1. AgCu (P4/mmm, no. 123), uniaxial strain ∥ [001]: -3%: PBEsol (remark: doubtful: the k-mesh, or the interpolation on it, may be too coarse) energy relative to the unstrained cell 3.234 meV/atom, uniaxial stress, positive in tension -1.418 GPa
2. NaLaRu2O6 (I-42m, no. 121), ε_biax = -0.8% in the (001) plane: SevenNet-0 (machine-learned potential) energy relative to the unstrained cell 0.863 meV/atom, mean in-plane stress, positive in tension -1.439 GPa